{"formula": "bare Ru(0001) slab", "case": "reaction Ru(tmm)(CO)3 → Ru(tmm)(CO)2* + CO* (Ru(tmm)(CO)3 = tricarbonyl(trimethylenemethane)ruthenium) at a full inhibitor layer of pivalic acid (bound by tBuCOOH → C5H9O2* + ½ H2; 3.8 per nm²), less one molecule per cell,, surface cell area 1.57 nm²", "xc": "r2SCAN+rVV10", "remark": "the inhibitors move aside, over an unknown barrier", "shorter reacting Ru–C bond distance at the saddle point [Å]": 2.29, "longer reacting Ru-C distance at the transition state [Å]": 3.56, "saddle-point distance dTS between the reacting Ru atoms [Å]": 2.95}